rev-vdW-DF2 run on elementary step cyclo[C(CCH3)CHCH(O)CHCH]* → cyclo[C(CCH2)CHCH(O)CHCH]* + H* on the Ru(10-11) surface (remark: this method missed its lab check) finished: activation barrier relative to the adsorbed reactant = 0.33 eV
r2SCAN+rVV10//rev-vdW-DF2 run on bond-breaking step CH3CH2OH* → CH3CH2O* + H* on fluorine-precovered molybdenum (110), 10.7 F nm⁻², 1.12 nm² cell (remark: the same calculation in rev-vdW-DF2 missed its lab check on clean surfaces' barriers; the layer has a lower arrangement that the search missed; the barrier may be too high, as the path starts above the reactants' lowest state) finished: activation barrier relative to the adsorbed reactant = 0.76 eV, reverse barrier referenced to the products adsorbed separately = 2.00 eV, difference in gas-referenced transition-state energy between the covered and clean surfaces (covered − clean) = 0.27 eV